Simulation summary

With DFT-r2SCAN, we obtain for a (201)-oriented surface of Sc-Mn-Ir compound Sc2Mn3Ir (No. 12) a workfunction of 3.88 eV. With DFT-HSE06, we obtain for ScGeO3 (No. 162) a formation energy per atom of -2.59 eV/atom. Calculations on magnesium cadmium selenide (Mg2CdSe3) (No. 36) with DFT-r2SCAN yield a cell volume per atom of 27.1 A^3/atom. With DFT-r2SCAN, we obtain for YSc(BO3)2 (No. 148) a formation energy per atom of -3.31 eV/atom. Calculations on strontium magnesium uranium oxide (Sr2MgUO6) (No. 14) with r²SCAN+rVV10 yield a net spin moment of 0.00 Bohr magnetons per atom. With r²SCAN+rVV10, we obtain for TmCuSe2 (P3m1) a cell volume per atom of 22.1 A^3/atom. Calculations on Pr6SiN4 (No. 63) with DFT-r2SCAN yield a modulus of rigidity (G) of 59 GPa and a Young modulus of 148 GPa. With r²SCAN+D4, we obtain for BiSe2 (bismuth diselenide) (No. 12) a formation energy per atom of -0.34 eV/atom. With r²SCAN+rVV10, we obtain for ilmenite sodium bismuthate(V) a modulus of rigidity (G) of 33 GPa and a Young modulus of 87 GPa. With r²SCAN+rVV10, we obtain for Cs2TeO2F4 (No. 12) a formation energy per atom of -2.33 eV/atom. With DFT-r2SCAN, we obtain for Hf5BN4 (I4/m) a net spin moment of 0.00 Bohr magnetons per atom. With DFT-r2SCAN, we obtain for lanthanum nickel boride (La2Ni21B6) (No. 225) a D_calc of 8.60 g/cm3, a cohesive energy of 5.16 eV/atom and a density of states at the Fermi energy of 0.542 per eV per atom. With G0W0@r²SCAN, we obtain for La2Zr2O7 (Fd-3m) a calculated G0W0 band gap of 6.01 eV. Calculations on Zr8Mo15TeO64 (Cm) with rev-vdW-DF2 yield a formation energy per atom of -2.41 eV/atom. Calculations on a (10-12)-oriented surface of Mn-Fe-Al compound MnFeAl (No. 194) with DFT-r2SCAN yield a surface formation energy of 1.85 J/m2. With HSE06 with spin-orbit coupling where it matters, at 300 K, we obtain for SrB4O7 (strontium tetraborate) (No. 31) a conduction-band DOS effective mass from HSE06 of 1.26 m₀.